According to r²SCAN+U, Nb2Mn2Ba4O11 in I4/mmm has a calculated density of 6.08 g/cc and an energy relative to competing phases of 4 meV per atom.
At the PBE level, TiNiSi-type LaPtSn in Pnma shows a calculated density of 10.25 g/cc, an energy relative to competing phases of 25 meV per atom, an atomization energy per atom of 5.36 eV per atom and a DOS at the Fermi level of 0.77 per eV per atom.